Simulation summary

| Compound | System | Functional | Remark | ⁶⁷Zn quadrupole coupling C_Q (eQV_zz/h) [MHz] |
|---|---|---|---|---|
| amorphous InGaZnO4 (cooled at 3 K/ps) | Zn atom (bonded to 4 O at 1.86 to 2.08 Å), defect-free, quenched sample 3 | r²SCAN with semicore states | such values missed their lab check; a learned potential made the glass; the sign means little, as η is near 1 | 33.2 |
| a-GaZnO (Ga:Zn = 1:5) | Zn atom (bonded to 4 O at 1.93 to 2.04 Å), defect-free, quenched sample 1 | r²SCAN with semicore states | such values missed their lab check; a learned potential made the glass | 20.6 |